Computed values

transition-state theory with Eckart tunneling on ωB97M-V//ωB97X-D3(BJ) predicts that the gas-phase oxidative addition RhCp(CO) + H2O → RhHCp(OH)(CO) (remark: this method missed its lab check on rates; may be far slower at low pressure) has a decadic logarithm of the reaction rate constant in cm³ per molecule per second at 100 °C in the high-pressure limit of -16.9, a decadic logarithm of the reaction rate constant in cm³ per molecule per second at 200 °C in the high-pressure limit of -16.3, a decadic logarithm of the reaction rate constant in cm³ per molecule per second at 300 °C in the high-pressure limit of -15.8 and a decadic logarithm of the reaction rate constant in cm³ per molecule per second at 400 °C in the high-pressure limit of -15.4.
r²SCAN molecular dynamics predicts that the recoil ejection of Cl from the surface of Cl-modified Al(111) (4.8 Cl nm⁻² added to the bare surface) (single trajectory, topmost Cl bonded to 1 surface Al atom and given 6.594 eV of kinetic energy along the outward normal, 0.83 nm² supercell, T = 0 K) has a force pulling the Cl atom back toward the surface at 9.07 fs of 3.10 eV/Å, a force pulling the Cl atom back toward the surface at 19.7 fs of 2.71 eV/Å, a force pulling the Cl atom back toward the surface at 32.45 fs of 2.07 eV/Å, a force pulling the Cl atom back toward the surface at 45.23 fs of 1.24 eV/Å, a force pulling the Cl atom back toward the surface at 63.21 fs of 0.68 eV/Å and a force pulling the Cl atom back toward the surface at 80.18 fs of 0.40 eV/Å.
scalar-relativistic MP2 predicts that a neutral Si atom interacting with a neutral Tl atom in vacuum (lowest-energy electronic solution found, classical scattering integral over the repulsive part of the pair potential, energy as E<sub>CM</sub>) (remark: not checked against measurements) has a momentum transfer cross-section σ<sub>mt</sub> at a collision energy of 100 eV of 4.17 Å², a momentum transfer cross-section σ<sub>mt</sub> at a collision energy of 300 eV of 2.60 Å² and a momentum transfer cross-section σ<sub>mt</sub> at a collision energy of 1000 eV of 1.38 Å².
PBE0-D3(BJ) gives the gas-phase reaction SbCl2(SMe) → SbCl2 + SMe (remark: not checked against measurements) an enthalpy of bond dissociation at 298 K of 244.2 kJ mol⁻¹ and a reaction entropy at 298 K and 1 bar of 166 J/(mol K).
RPBE//r²SCAN+rVV10 gives the reaction GeH4(g) → GeH3* + H* (dissociative adsorption; GeH3 goes to the Al rest atom and H to the Al adatom) at an adatom and the nearest rest atom (bare Al and bare Al) on clean AlN(0001)-(2×2) with Al adatoms (surface cell area 1.00 nm²) (remark: not checked against measurements) an adsorption energy prior to reaction, negative for binding of 0.06 eV.
GGA-PBEsol predicts that a single Cu atom adsorbed on Pt(111) (remark: the same calculation in r2SCAN+rVV10 missed its lab check on metal adatoms) has an adatom binding energy relative to the free atom (negative = bound) of -3.600 eV.
HSE06-D3(BJ)//r²SCAN+rVV10 gives the reaction AsH3 → AsH2* + H* (with the H going to the surface's O) on amorphous HfO<sub>2</sub> surface bearing 6.7 OH groups per nm² (1.19 nm² surface unit cell) (remark: r2SCAN+rVV10 missed its lab check on barriers; one patch of a glass that a learned potential made; other bonds change too) an activation barrier relative to the adsorbed state of 0.80 eV and a ΔE<sub>TS</sub> (vs. separated reactants) of 0.11 eV.
rev-vdW-DF2 gives the transition state for diffusion of O into the Ni/Si-terminated NiSi(111) surface (axes b < a < c, 1.3 O atoms/nm², between its most stable site on the surface and that up to 2.15 Å deep) (remark: rough, as the saddle is mainly a motion of other atoms; the saddle leads to a state with a displaced host atom) an O local-mode frequency, lower of two normal to the migration path, host frozen of 411 cm⁻¹ and an O vib. freq. (fixed host, higher of 2 modes ⊥ to path) of 593 cm⁻¹.
ωB97M-V//r²SCAN+rVV10 with a CCSD(T) cluster correction predicts that the reaction Si2H6(g) + H* → Si2H5* + H2(g) (exchange with a surface group; the molecule's Si atom gives one of its own H atoms to the leaving group, and takes the surface's) at a surface Si atom that is rebonded to a step on H-terminated Si(001)-(2×1) with rebonded SB steps (surface cell area 4.73 nm²) (remark: not checked against measurements) has an adsorption energy prior to reaction, negative for binding of -0.51 eV, an energy change on going from the separated reactants to the separated products of -0.34 eV, a reaction energy excluding product desorption (separated reactants to adsorbed products) of -0.42 eV and an energy cost of desorbing the gaseous product from the surface of 0.08 eV.
RPBE gives Ir6 cluster on Rh(111) (no reaction with the surface) (remark: the same calculation in r2SCAN+rVV10 missed its lab check; a larger cell may hold a lower, longer shape) an energy of the heaped or upright form less the flat-lying form of 0.95 eV.
ωB97M-V//PBE0-D3(BJ) gives gaseous CoCp2 (remark: a ground state's spin is unsure) a ground-state spin multiplicity of 2.
RPBE predicts that C1 (CaF2-type) CoSi<sub>2</sub> with S substituted on Si sites at the Σ11 (113)[1-10] symmetric tilt grain boundary (1 solute atom per 0.94 nm²) (remark: not checked against measurements; the fracture surfaces are metastable) has a change in Griffith work of interfacial separation per solute atom (Rice-Wang, negative if embrittling), solute at the energetically preferred site on either fracture surface of -1.76 eV.
r²SCAN-D4//ωB97X-D3(BJ) gives the gas-phase dissociative ionization e⁻ + SiF2(NEtMe) → SiF(NEtMe) + F⁺ + 2 e⁻ (remark: not checked against measurements) a thermochemical onset at 0 K of 22.24 eV.
rev-vdW-DF2//r²SCAN+rVV10 predicts that the reaction Mo(MeCp)(CO)2(NO) → Mo(MeCp)(CO)(NO)* + CO* (Mo(MeCp)(CO)2(NO) = dicarbonyl(methylcyclopentadienyl)(nitrosyl)molybdenum) at a full inhibitor layer of acetic acid (bound by AcOH → C2H3O2* + ½ H2; 7.4 per nm²), less one molecule per cell, on clean W(110) (1.48 nm² surface unit cell) (remark: not checked against measurements; other bonds change too; the inhibitors move aside, over an unknown barrier; the top may be a constrained point on the way into the layer) has a ΔE<sub>TS</sub> (vs. separated reactants) of 2.52 eV and a ΔE<sub>TS</sub>, inhibited minus uninhibited surface, each at its best site of 8.31 eV.
ωB97M(2)//PBE0-D3(BJ) gives the gas-phase reaction Ir(EtCp)(chd) + H2 → IrH(chd) + EtCpH (chd: 1,3-cyclohexadiene) (remark: not checked against measurements; the saddle lies below the separated products; oxidative addition wasn't searched) an enthalpy of activation, ΔH‡, at T = 298 K for a single step, with separated reactants as the zero of enthalpy of 166.8 kJ mol⁻¹.
RPBE//rev-vdW-DF2 predicts that the bond-breaking step SiH<sub>4</sub>* → SiH<sub>3</sub>* + hydrogen adatom on molybdenum (110) with a preadsorbed (CH<sub>3</sub>)<sub>3</sub>CN density of 2.9 nm⁻² (1.75 nm² surface supercell) (remark: an adsorbed state may be short-lived) has a transition-state energy relative to the separately adsorbed products of 0.72 eV.
PBE0-D3(BJ) on r²SCAN+rVV10 geometries gives the reaction Si-H + NH3 → Si-NH2 + H2 of one molecule with one Si-H bond in hydrogenated amorphous silicon carbonitride (SiCN:H) with 39% H (modelled as Si36N22C28H54) (at one 1.47 Å bond picked as typical, with the attacked Si bonded to 1 H and 3 N, and the leaving H to 1 Si) (remark: barely checked against measurements; the glass is a bond-switching model; probably about 0.2 eV too low, to judge by coupled cluster on molecules) a ΔE‡ (relative to the separated gas molecule and glass) of 1.78 eV and an energy barrier relative to the most stable pre-reaction complex at the bond of 2.22 eV.
a collision-limit estimate on PBE0-D3(BJ) gives the gas-phase reaction Al(OEt)3 → Al(OEt)2 + OEt (remark: not checked against measurements) an upper-limit estimate of log10(k<sub>∞</sub> / s⁻¹) at T = 200 °C of -28.5, an upper-limit estimate of log10(k<sub>∞</sub> / s⁻¹) at T = 300 °C of -19.8 and an upper-limit estimate of log10(k<sub>∞</sub> / s⁻¹) at T = 400 °C of -13.7.
CCSD(T)//ωB97X-D3(BJ) gives the gas-phase ion-pair formation e⁻ + WO2(OMe) → WO(OMe)⁺ + O⁻ + e⁻ (remark: not checked against measurements; a ground state's spin is unsure) a thermochemical onset at 0 K of 13.57 eV.
transition-state theory on rev-vdW-DF2//r²SCAN+rVV10 predicts that the reaction O-[C4H12NSi]* + Hf(NEtMe)4 → O-Hf(NEtMe)3* + [C4H12NSi]NEtMe (Hf(NEtMe)4 = tetrakis(ethylmethylamido)hafnium) at a full inhibitor layer of bis(dimethylamino)dimethylsilane (bound by SiMe2(NMe2)2 + H* → SiC4H12N* + C2H7N; 2.1 per nm²) on amorphous SiO<sub>2</sub> surface bearing 4.1 OH groups per nm² (lateral cell area 1.45 nm², under 10 Pa of gas) (remark: not checked against measurements; an unconfirmed saddle; one patch of a glass that a learned potential made; the slab has a lower form; with estimated vibrations) has a log k (base 10, k in s⁻¹) for the surface reaction from the adsorbed state at 250 °C of -14.9.
r²SCAN-D4/SMD//B3LYP-D4 predicts that HO<sub>2</sub>⁻ oxidation of the germanium–hydrogen bond of GeH(GeH<sub>3</sub>)<sub>2</sub>-H, a cluster representing germanium, in aqueous medium (2 additional explicit water molecules, 1 M etchant, single-step oxidation) (remark: this method missed its lab check; the change with temperature is unreliable; B3LYP-D4 and ωB97M-V disagree, so the saddle may be misplaced; ωB97M-V's barriers for Ge and SiGe are far above those from measured etch rates) has a log10 of the pseudo-first-order Eyring rate constant per bond in s⁻¹ at 80 °C and 1 mol/L etchant of -0.8.
ωB97M-V//PBE0-D3(BJ) gives the gas-phase reaction SnMe4 + NH3 → SnMe3(NH2) + CH4 (remark: not checked against measurements) an enthalpy of reaction at 298 K of -20.6 kJ mol⁻¹, a Gibbs free energy change of the reaction at 298 K and 1 bar of -24 kJ mol⁻¹, a Gibbs free energy change of the reaction at 500 K and 1 bar of -27 kJ mol⁻¹ and a Gibbs free energy change of the reaction at 700 K and 1 bar of -29 kJ mol⁻¹.
HSE gives a complex of fluorine substituting for oxygen and a silicon vacancy (F<sub>O</sub>–V<sub>Si</sub>) in orthorhombic N<sub>2</sub>OSi<sub>2</sub> [#36] (charge -2, spin 1/2, about C1 symmetry, nucleus: N with 2 Si at 1.62 to 1.63 Å, 3.0 Å from the atom with the most spin) a nitrogen-14 hyperfine interaction tensor eigenvalue closest to zero of 14.7 MHz, a ¹⁴N A-tensor eigenvalue of intermediate magnitude of 14.9 MHz, a ¹⁴N hyperfine A-tensor eigenvalue with the largest absolute value of 24.3 MHz and a core-polarization contribution to the ¹⁴N isotropic hyperfine coupling constant of -2.79 MHz.
HISS gives a near-interface oxygen vacancy at the Al<sub>2</sub>O<sub>3</sub>/In<sub>0.5</sub>Ga<sub>0.5</sub>As(001) interface with cation termination (0.1 Å into the In0.5Ga0.5As from interface 1, the upper cation-terminated (001) face of In0.5Ga0.5As against Al2O3, total charge 0, reaction: the O vacancy + H2 → 2 H on its cations) (remark: one path at one site in one model; an end point may not be fully relaxed; not checked against measurements) an energy barrier from the initial state to the transition state of 2.16 eV, an E<sub>a</sub>,rev of 0.99 eV and a ΔE<sub>rxn</sub> of 1.16 eV.
LAK ΔSCF on r²SCAN geometries predicts that a Ta atom (bonded to 1 O at 1.97 Å and 5 N at 2.17 to 2.25 Å; in the electrode's outer plane) in a stack of amorphous HfO<sub>2</sub> film with TaN(001) top and bottom electrodes and 4.8 × 10¹⁴ cm⁻² of extra oxygen (remark: atoms' shifts narrowly missed their lab check; one small model of the interface; the stack has a lower, rebuilt form) has a shift in Ta 4f core-electron binding energy (CEBE) on going from TaF<sub>5</sub> gas (vacuum-level zero) to the solid (Fermi-level zero) of -11.32 eV and a Ta 4f core-level shift (CLS) with respect to the mean line inside the electrode of 0.46 eV.
HSE predicts that Lu/Nb co-doped tetragonal ZrO<sub>2</sub> (P42/nmc) with 6.25% Lu and 6.25% Nb on the cation sites (0 GPa, Zr<sub>28</sub>Lu<sub>2</sub>Nb<sub>2</sub>O<sub>64</sub> quasirandom supercell, single configuration) (remark: the same calculation in r2SCAN+rVV10 missed its lab check) has an average clamped static dielectric constant of 47.7, a smallest eigenvalue of the static ε<sub>r</sub> tensor at zero strain change of 19.9, an intermediate principal static κ at fixed strain of 58.1 and a largest principal static relative permittivity ε^S of 65.1.
CCSD(T)//ωB97X-D3(BJ) gives the gas-phase dissociation AlCl(OiPr) → AlCl + OiPr (remark: not checked against measurements) a 0 K bond dissociation energy of 2.92 eV.
r²SCAN on r²SCAN+rVV10 geometries gives a C atom (bonded to 3 H and C; 3.3 Å above the adsorbate-free surface's top heavy atom; one of 3 alike) of intact adsorbed Si(OEt)4 on pristine RuAl (110) facet (adsorbate coverage of 1.00 per nm²) (remark: at best metastable, as a reacted form is lower) a Bader effective charge of carbon in the ground state of 0.08 e, a Bader atomic charge q(C) in the core-hole final state, hole charge counted of -1.11 e and an adsorbate's uptake of Bader electrons in response to core ionisation (overstates the charge transfer) of 0.49.
PBE0-D3(BJ)//ωB97X-D3(BJ) predicts that the gas-phase DEA pathway of MnBr(CO)<sub>5</sub> with MnBr(CO)<sub>4</sub>⁻ as the ionic fragment and CO as the neutral fragment (remark: not checked against measurements) has a thermochemical onset at 0 K of -1.21 eV.
r²SCAN+rVV10 predicts that the reaction [Cl]* + Ru(EtCp)2 → EtCp* + [Cl]Ru(EtCp) (Ru(EtCp)2 = bis(ethylcyclopentadienyl)ruthenium) at a full inhibitor layer of dichlorodimethylsilane (bound by SiMe2Cl2 → SiC2H6Cl* + Cl*; 1.7 per nm²), less one molecule per cell, on bare TiN(100) (1.78 nm² cell) has a Ru–Cl distance between the reacting atoms in the transition state of 2.79 Å, a C–Ti distance between the reacting atoms in the transition state of 2.57 Å, a TS Ru–C distance (reacting, shortest of 5) of 2.35 Å and a d(Ru–C)_TS, longest of 5 reacting pairs of 2.90 Å.
CCSD(T)//PBE0-D3(BJ) predicts that the gas-phase reaction TaCl3(NH2)2 → TaCl2(NH2)2 + Cl has an enthalpy of bond dissociation at 298 K of 389.8 kJ mol⁻¹.
scalar-relativistic MP2 predicts that a neutral Ca atom interacting with a neutral Fe atom in vacuum (lowest-energy state found, separate α and β spatial orbitals) (remark: unlike r2SCAN's) has a difference between the numbers of majority- and minority-spin electrons at 1.4 Å of 0.00, a difference between the numbers of majority- and minority-spin electrons at 1.5 Å of 0.00, a difference between the numbers of majority- and minority-spin electrons at 1.6 Å of 0.00, a difference between the numbers of majority- and minority-spin electrons at 2 Å of 0.00 and a difference between the numbers of majority- and minority-spin electrons at 2.2 Å of 0.00.